DFT results

Crystal & Space group & Theory & Remark & Formation energy referenced to the P-4m2 phases of CuZr$_2$Sb$_3$ and LiZr$_2$Sb$_3$ [meV per atom] \\
\hline
Zr$_4$CuLiSb$_6$ & I-42m, #121 & LDA & doubtful & 0.589 \\